Simulation summary

Ca3SnO4 (space group C2/m) / r²SCAN / net moment: 0.00 μB/atom
CuIn2Si2N5 (space group Pnma) / r²SCAN / net moment: 0.00 μB/atom
strontium bismuth oxide (SrBi2O4) (space group C2) / optB86b-vdW / net moment: 0.00 μB/atom
HoCoB5O10 (space group P21/c) / r²SCAN+U (remark: 4f moments left out; the magnetic order is undecided) / net moment: 0.18 μB/atom
intermetallic TaNbOs6Ir2 (space group C2) / r²SCAN / net moment: 0.00 μB/atom
cobalt ruthenium arsenide (CoRuAs4) (space group P2/m) / r²SCAN / net moment: 0.00 μB/atom
LiAl2PN4 (space group I-42m) / r²SCAN / net moment: 0.00 μB/atom
ruthenium tungsten oxide (Ru2WO6) (space group P2_1/c) / r²SCAN / net moment: 0.11 μB/atom
K7BaFe8Se8S8 (space group P-4m2) / r²SCAN+rVV10 / net moment: 0.00 μB/atom
cubic Laves phase ZrNi2 / r²SCAN / net moment: 0.00 μB/atom
lutetium niobium germanide (LuNbGe) (space group Pnma) / r²SCAN (remark: the magnetic order is undecided) / net moment: 0.19 μB/atom
lithium hafnium manganese hydride (LiHfMnH6) (space group F-43m) / r²SCAN / net moment: 0.00 μB/atom